Computed values

Task: estimate the derived from VASP (r2SCAN) and from the RPA on formation and cohesion (on r2SCAN's orbitals) result for chalcopyrite CuGaTe2 (I-42d).
Answer: RPA correction to the DFT formation energy -0.043 eV atom⁻¹

Q: What does derived from our DFT code (r2SCAN) and from the RPA on formation and cohesion (on r2SCAN's orbitals) give for rubidium hafnium fluoride (Rb2HfF6) (P-3m1)?
A: The RPA correction to the DFT formation energy is 0.081 eV atom⁻¹.

Q: What does derived from our DFT code (r2SCAN) and from the RPA on formation and cohesion (on r2SCAN's orbitals) give for La3Ni4Ge4 (Immm)?
A: The RPA correction to the DFT formation energy is 0.039 eV atom⁻¹.

Q: What does derived from VASP (r2SCAN) and from the RPA on formation and cohesion (on r2SCAN's orbitals) give for Ru4Pt3 intermetallic (I4/mmm)?
A: The RPA correction to the DFT formation energy is 0.00 eV atom⁻¹.

Q: What does derived from our DFT code (r2SCAN) and from the RPA on formation and cohesion (on r2SCAN's orbitals) give for yttrium platinum germanide (YPt3Ge) (P4mm)?
A: The RPA correction to the DFT formation energy is 0.052 eV atom⁻¹.

Task: estimate the derived from our DFT code (r2SCAN) and from the RPA on formation and cohesion (on r2SCAN's orbitals) result for SrLaIn intermetallic (Pnma).
Answer: RPA correction to the DFT formation energy 0.081 eV atom⁻¹

Q: What does derived from our DFT code (r2SCAN) and from the RPA on formation and cohesion (on r2SCAN's orbitals) give for Ag2MgSiSe3S (Cm)?
A: The RPA correction to the DFT formation energy is -0.01 eV atom⁻¹.

Q: What does derived from our DFT code (r2SCAN) and from the RPA on formation and cohesion (on r2SCAN's orbitals) give for thallium scandium sulfide (TlScS2) (P63/mmc)?
A: The RPA correction to the DFT formation energy is 0.00 eV atom⁻¹.